DFT results

PBEsol ΔSCF on r2SCAN+rVV10 geometries predicts that a C atom (in C2H6N; bonded to 3 H and N; 2.3 Å above the adsorbate-free surface's top heavy atom) of reacted Ti(NMe2)4 (split into C6H18N3Ti (on N and Si) and C2H6N (on Si)) on clean (0001) surface of β-Si3N4 (coverage 0.67 per nm²) (remark: not checked against measurements; the surface is metastable, as it has a lower form; other products may be lower) has a ΔBE(C 1s) referenced to C with 3 H neighbors and one N neighbor in gaseous Ti(NMe2)4, 8-atom average of 0.19 eV.
r2SCAN ΔSCF on r2SCAN+rVV10 geometries predicts that a C atom (in C6H17HfN2O; bonded to 3 H and N; 3.1 Å above the adsorbate-free surface's top heavy atom) of the adsorbed product of the step O-Hf(NEtMe)3* + H2O → O-Hf(NEtMe)2(OH)* + HNEtMe (earlier: Hf(NEtMe)4 binds at O-H and loses NEtMe as HNEtMe) on hydroxylated α-cristobalite SiO2(101) (single silanols, 4.9 OH/nm²) (coverage 0.61 per nm²) (remark: not checked against measurements; the product may have lower forms) has a core-level C 1s binding-energy shift relative to C bonded to 3 H and N in gaseous Hf(NEtMe)4, a mean over 4 such atoms of 0.28 eV, an initial-state C 1s chemical shift relative to C bonded to 3 H and N in gaseous Hf(NEtMe)4, averaged over 4 such sites of 0.62 eV and a final-state part of the C 1s binding-energy shift vs. the mean of 4 C atoms bonded to 3 H and N in gas-phase Hf(NEtMe)4 of -0.34 eV.